r²SCAN run on K2Cu3CoO6 [R-3m] finished: D_calc = 4.04 g/cm^3, formation energy with respect to competing phases = 11 meV per atom, E_coh = 4.06 eV per atom, N(E_F) = 0.46 per eV per atom
r2SCAN+D4 run on (SCl₂F)(BF₄) [Cm, #8] finished: D_calc = 2.28 g/cm^3
r2SCAN+rVV10 run on RbMo₂Br₄Cl₃ [C2, #5] finished: D_calc = 4.11 g/cm^3, E_coh = 3.45 eV per atom
r²SCAN run on Sr₂Ir₃Ga [R-3m, #166] finished: D_calc = 11.89 g/cm^3, E_coh = 5.04 eV per atom, N(E_F) = 0.59 per eV per atom
GGA-PBE run on CsIrSe₂ [R3m, #160] finished: D_calc = 7.68 g/cm^3, formation energy with respect to competing phases = 39 meV per atom, E_coh = 3.90 eV per atom
r2SCAN+rVV10 run on RhAsTe [P2₁3, #198] finished: D_calc = 8.59 g/cm^3, formation energy with respect to competing phases = -44 meV per atom, E_coh = 4.37 eV per atom [experiment: RhAsTe (pyrite-type derivative): density 8.66 g/cm³ (298 K, X-ray density)]
r²SCAN run on Zr₃Pd [I-42m, #121] finished: D_calc = 7.51 g/cm^3, E_coh = 5.62 eV per atom, N(E_F) = 0.95 per eV per atom
vdW-DF-cx run on CuI [Pmm2, #25] finished: D_calc = 6.02 g/cm^3, formation energy with respect to competing phases = 102 meV per atom [experiment: CuI (marshite, γ, sphalerite type, F-43m): density 5.68 g/cm³]
r²SCAN run on Rb₂PdSe₂ [Immm, #71] finished: D_calc = 4.88 g/cm^3, formation energy with respect to competing phases = -42 meV per atom, E_coh = 3.18 eV per atom
r2SCAN+rVV10 run on Re3Te2S2Cl [P-1] finished: D_calc = 7.86 g/cm^3, formation energy with respect to competing phases = 24 meV per atom, E_coh = 5.05 eV per atom
r²SCAN run on MnPd2As [I4/mmm] finished: D_calc = 9.38 g/cm^3, E_coh = 3.94 eV per atom, N(E_F) = 0.525 per eV per atom
r2SCAN+rVV10 run on TlHgAu(CN)₃ [C2/m, #12] finished: D_calc = 6.65 g/cm^3, E_coh = 4.58 eV per atom
r²SCAN run on Mg₁₃TlPb₅ [P3m1, #156] finished: D_calc = 5.28 g/cm^3, formation energy with respect to competing phases = 33 meV per atom, E_coh = 2.14 eV per atom, N(E_F) = 0.15 per eV per atom
GGA-PBE run on cubic ScB₁₂ finished: D_calc = 2.85 g/cm^3, formation energy with respect to competing phases = -18 meV per atom, E_coh = 6.30 eV per atom, N(E_F) = 0.08 per eV per atom [experiment: density 2.836 g/cm³ (cubic, X-ray density)]
r2SCAN+U run on Pb₂TiReO₆ [Imma, #74] finished: D_calc = 8.92 g/cm^3
r²SCAN run on YBeC₄ [I4₁/amd, #141] finished: D_calc = 3.62 g/cm^3, E_coh = 6.43 eV per atom, N(E_F) = 0.137 per eV per atom
r²SCAN run on Mn₄FeSb₄ [P-6m2, #187] finished: D_calc = 7.07 g/cm^3, formation energy with respect to competing phases = 86 meV per atom, E_coh = 3.21 eV per atom, N(E_F) = 0.40 per eV per atom
r²SCAN run on LiSrBi [P6₃/mmc, #194] finished: D_calc = 5.67 g/cm^3, formation energy with respect to competing phases = 9 meV per atom, E_coh = 2.88 eV per atom
r²SCAN run on ZrTaRe₂ [Fm-3m, #225] finished: D_calc = 15.83 g/cm^3, E_coh = 7.56 eV per atom, N(E_F) = 0.56 per eV per atom
r2SCAN+U run on MnFeGaO4 [Cm] finished: D_calc = 5.31 g/cm^3, formation energy with respect to competing phases = 54 meV per atom
r2SCAN+rVV10 run on InReO4F2 [P-1] finished: D_calc = 5.57 g/cm^3, formation energy with respect to competing phases = 33 meV per atom, E_coh = 5.03 eV per atom
r2SCAN+rVV10 run on CaHfO₂(OH)₂ [Fdd2, #43] finished: D_calc = 5.67 g/cm^3, formation energy with respect to competing phases = 11 meV per atom, E_coh = 5.84 eV per atom
r2SCAN+U run on CrSbF₈ [C2/m, #12] finished: D_calc = 3.52 g/cm^3, formation energy with respect to competing phases = 0 meV per atom
GGA-PBE run on CsCl-type TiFe finished: D_calc = 6.68 g/cm^3, formation energy with respect to competing phases = -124 meV per atom, E_coh = 5.52 eV per atom, N(E_F) = 0.23 per eV per atom [experiment: density 6.5 g/cm³ (298 K, as-cast)]